First-principles data

GaAs (F-43m) with P replacing 1.56% of the As atoms (3.4×10²⁰ cm⁻³) (periodic neutral impurities, r2SCAN lattice of the undoped host) was studied in r²SCAN, where its average relative change in lattice parameter for an unconstrained cell equals -0.063 % and its relative change in lattice parameter per unit dopant concentration equals -1.83 Å3. InGaZnO4 (R3m) with [Pb_Ga] = 7.7×10²⁰ cm⁻³ (6.25% of all Ga sites) (charge-neutral periodic doped supercell, Ga and Zn in different crystal layers, at the pristine r2SCAN lattice parameters) was studied in r²SCAN (remark: not checked against measurements), where its average relative change in lattice parameter for an unconstrained cell equals 0.399 %, its Δc/c upon cell relaxation equals 0.309 %, its stress-free strain perpendicular to c equals 0.444 %, its relative change in lattice parameter per unit dopant concentration equals 5.21 Å3 and its calculated lattice-strain component of ΔEg upon doping equals -0.044 eV. Be-substituted InAlP2 (P-4m2, 12.5% of the Al sublattice, dopant concentration 1.4×10²¹ cm⁻³) (neutral dopants arranged periodically in an ordered alloy, cell fixed to the undoped r2SCAN cell) was studied in r²SCAN (remark: not checked against measurements), where its average relative change in lattice parameter for an unconstrained cell equals -0.497 %, its Δc/c upon cell relaxation equals -0.177 %, its stress-free strain perpendicular to c equals -0.656 %, its relative change in lattice parameter per unit dopant concentration equals -3.65 Å3 and its calculated lattice-strain component of ΔEg upon doping equals -0.042 eV. Si3Ge (P-4m2) with Tl on 3.12% of the Ge sites (3.8×10²⁰ cm⁻³) (ordered alloy, periodic array of neutral dopants, at the undoped r2SCAN lattice) was studied in r²SCAN (remark: not checked against measurements), where its average relative change in lattice parameter for an unconstrained cell equals 0.135 %, its Δc/c upon cell relaxation equals 0.213 %, its stress-free strain perpendicular to c equals 0.097 %, its relative change in lattice parameter per unit dopant concentration equals 3.59 Å3 and its calculated lattice-strain component of ΔEg upon doping equals 0.003 eV. Within r²SCAN, 4H-SiC (P63mc) with Cd on 6.25% of the Si sites (3.0×10²¹ cm⁻³) (periodic array of neutral dopants, site beside 4 C (hexagonal), at the undoped r2SCAN lattice, site symmetry 3m) (remark: not checked against measurements; another form is close in energy, and other methods may prefer it) is found to have an average relative change in lattice parameter for an unconstrained cell of 1.003 %, a Δc/c upon cell relaxation of 1.674 %, a stress-free strain perpendicular to c of 0.668 %, a relative change in lattice parameter per unit dopant concentration of 3.32 Å3 and a calculated lattice-strain component of ΔEg upon doping of -0.049 eV. ZnO (P63mc) with V on 2.78% of the Zn sites (1.2×10²¹ cm⁻³) (periodic array of neutral dopants, at the undoped r2SCAN lattice) was studied in r²SCAN (remark: not checked against measurements), where its average relative change in lattice parameter for an unconstrained cell equals 0.172 %, its Δc/c upon cell relaxation equals 0.166 %, its stress-free strain perpendicular to c equals 0.176 %, its relative change in lattice parameter per unit dopant concentration equals 1.47 Å3 and its calculated lattice-strain component of ΔEg upon doping equals -0.008 eV. cubic BN (F-43m) with Si on 1.56% of the B sites (1.3×10²¹ cm⁻³) (periodic array of neutral dopants, at the undoped r2SCAN lattice) was studied in r²SCAN (remark: not checked against measurements), where its average relative change in lattice parameter for an unconstrained cell equals 0.325 %, its relative change in lattice parameter per unit dopant concentration equals 2.45 Å3 and its calculated lattice-strain component of ΔEg upon doping equals -0.013 eV. cubic SrTiO3 (Pm-3m) doped with Ta on 12.5% of the Ti sites (2.1×10²¹ cm⁻³) (periodic neutral impurities, r2SCAN lattice of the undoped host) was studied in r²SCAN (remark: not checked against measurements; forms that distort the whole host were lower), where its average relative change in lattice parameter for an unconstrained cell equals 0.481 %, its relative change in lattice parameter per unit dopant concentration equals 2.29 Å3 and its calculated lattice-strain component of ΔEg upon doping equals -0.032 eV. Within r²SCAN, F-43m InP with [Pb_In] = 1.2×10²¹ cm⁻³ (6.25% of In sites) (periodic array of neutral dopants, at the undoped r2SCAN+rVV10 lattice) (remark: not checked against measurements) is found to have an average relative change in lattice parameter for an unconstrained cell of 0.490 %, a relative change in lattice parameter per unit dopant concentration of 4.00 Å3 and a calculated lattice-strain component of ΔEg upon doping of -0.086 eV. Within r²SCAN, Zn2SnO4 (P4122) with Ti on 6.25% of the Sn sites (7.7×10²⁰ cm⁻³) (periodic array of neutral dopants, at the undoped r2SCAN lattice) (remark: not checked against measurements) is found to have an average relative change in lattice parameter for an unconstrained cell of -0.135 %, a Δc/c upon cell relaxation of -0.159 %, a stress-free strain perpendicular to c of -0.124 %, a relative change in lattice parameter per unit dopant concentration of -1.76 Å3 and a calculated lattice-strain component of ΔEg upon doping of 0.018 eV. MgZnO2, Pmc2₁ phase, with 6.25% of Zn replaced by W (1.3 × 10^21 cm^-3) (ordered alloy, periodic array of neutral dopants, at the undoped r2SCAN lattice, site symmetry 1) was studied in r²SCAN (remark: not checked against measurements; another form is close in energy, and other methods may prefer it), where its average relative change in lattice parameter for an unconstrained cell equals 0.306 %, its Δa/a₀ on relaxing the cell equals -0.056 %, its strain along the b axis on full cell relaxation equals 0.891 %, its Δc/c upon cell relaxation equals 0.082 %, its relative change in lattice parameter per unit dopant concentration equals 2.31 Å3 and its calculated lattice-strain component of ΔEg upon doping equals -0.036 eV. InSb (F-43m) with Si replacing 6.25% of the Sb atoms (9.0×10²⁰ cm⁻³) (neutral dopants in a periodic supercell, undoped r2SCAN+rVV10 lattice parameters) was studied in r²SCAN (remark: not checked against measurements), where its average relative change in lattice parameter for an unconstrained cell equals -0.534 %, its relative change in lattice parameter per unit dopant concentration equals -5.92 Å3 and its calculated lattice-strain component of ΔEg upon doping equals 0.098 eV. silicon (space group Fd-3m) with a substitutional zinc concentration of 1.5×10²¹ atoms/cm³ (3.12 at.%) (periodic neutral impurities, r2SCAN lattice of the undoped host) was studied in r²SCAN, where its average relative change in lattice parameter for an unconstrained cell equals 0.073 % and its relative change in lattice parameter per unit dopant concentration equals 0.47 Å3. Within r²SCAN, GaAs (F-43m) with Sb on 3.12% of the As sites (6.9×10²⁰ cm⁻³) (periodic array of neutral dopants, at the undoped r2SCAN lattice) is found to have an average relative change in lattice parameter for an unconstrained cell of 0.265 % and a relative change in lattice parameter per unit dopant concentration of 3.85 Å3. Within r²SCAN, anatase-phase TiO2 (space group I41/amd) with 0.781% of the O atoms replaced by H (4.6×10²⁰ cm⁻³) (periodic neutral impurities, r2SCAN lattice of the undoped host) (remark: not checked against measurements) is found to have an average relative change in lattice parameter for an unconstrained cell of -0.008 %, a Δc/c upon cell relaxation of -0.155 %, a stress-free strain perpendicular to c of 0.066 %, a relative change in lattice parameter per unit dopant concentration of -0.17 Å3 and a calculated lattice-strain component of ΔEg upon doping of -0.009 eV. Si3Ge (space group P-4m2) in which Pb replaces 6.25% of the Ge atoms (7.5×10²⁰ cm⁻³) (neutral dopants arranged periodically in an ordered alloy, cell fixed to the undoped r2SCAN cell) was studied in r²SCAN (remark: not checked against measurements), where its average relative change in lattice parameter for an unconstrained cell equals 0.323 %, its Δc/c upon cell relaxation equals 0.334 %, its stress-free strain perpendicular to c equals 0.317 %, its relative change in lattice parameter per unit dopant concentration equals 4.28 Å3 and its calculated lattice-strain component of ΔEg upon doping equals 0.021 eV.